Calculated properties

PBEsol run on Mg₅AsP₇ (Cm, no. 8) finished: maximum zone-centre vibrational frequency of the computational cell = 496.2 1/cm
PBEsol run on ordered Cs₀.₅Na₀.₅MgAs (P4mm, no. 99) finished: maximum zone-centre vibrational frequency of the computational cell = 341.5 1/cm
vdW-DF2 run on Cd2Hg2Se2STe (Pm) finished: maximum zone-centre vibrational frequency of the computational cell = 208.8 1/cm
r2SCAN run on Al3GaP4 (Amm2) finished: maximum zone-centre vibrational frequency of the computational cell = 464.0 1/cm, mixing energy relative to AlP and GaP in the P42/mnm structure = 3.293 meV/atom
PBEsol run on ordered Sr₀.₅Ca₁.₅PbSnO₆ (P1, no. 1) finished: maximum zone-centre vibrational frequency of the computational cell = 636.5 1/cm, mixing energy relative to Sr₂PbSnO₆ and Ca₂PbSnO₆ in the P21/c structure = 5.301 meV/atom
PET-OMAD-S (machine-learned potential) run on CaWSe2O2 (I41) finished: maximum zone-centre vibrational frequency of the computational cell = 842.3 1/cm
SG4 run on Cs₂KNaOAt₂ (Immm, no. 71) finished: maximum zone-centre vibrational frequency of the computational cell = 266.1 1/cm
r2SCAN run on TiPdGe (F-43m) finished: maximum zone-centre vibrational frequency of the computational cell = 267.6 1/cm
HSE06 run on GaWO₄F (P4/nmm, no. 129) finished: maximum zone-centre vibrational frequency of the computational cell = 1059 1/cm
r2SCAN run on InAlGaP2Sb (Cm) finished: maximum zone-centre vibrational frequency of the computational cell = 416.1 1/cm, mixing energy relative to InGa₂P₂Sb and InAl₂P₂Sb in the Cm structure = 11.24 meV/atom
PET-MAD-S 1.6 (machine-learned potential) run on ordered Zr₀.₅Ti₀.₅Si (Amm2, no. 38) finished: maximum zone-centre vibrational frequency of the computational cell = 449.1 1/cm, mixing energy relative to ZrSi and TiSi in the Cmcm structure = 38.73 meV/atom
HSE06 run on CdInPSe (R3m, no. 160) finished: maximum zone-centre vibrational frequency of the computational cell = 338.9 1/cm
rVV10 run on ordered ZnS₀.₇₅Te₀.₂₅ (Pmm2, no. 25) finished: maximum zone-centre vibrational frequency of the computational cell = 284.0 1/cm
rVV10 run on Ge2STeSe2 (Cm) finished: maximum zone-centre vibrational frequency of the computational cell = 357.3 1/cm, mixing energy relative to Ge₂SSe₃ and Ge₂STe₃ in the Cm structure = 9.289 meV/atom
PET-OMat-S (machine-learned potential) run on HfFeS₂ (P-31m, no. 162) (remark: not the ground state) finished: maximum zone-centre vibrational frequency of the computational cell = 390.6 1/cm
r²SCAN+D3(BJ)-ATM run on Cs₂HfCl₆ (Fm-3m, no. 225) finished: maximum zone-centre vibrational frequency of the computational cell = 328.4 1/cm